Calculated properties

crystal & space group & case & method & calculated band gap [eV] \\
\hline
Cd₃PbSe₄ & Pmmm, #47 & using the Ca₃PbSe₄ cell parameters & DFT (PBEsol) & 0.00 \\
ordered Cs₀.₅K₀.₅AuSe & Amm2, #38 & - & mBEEF & 2.19 \\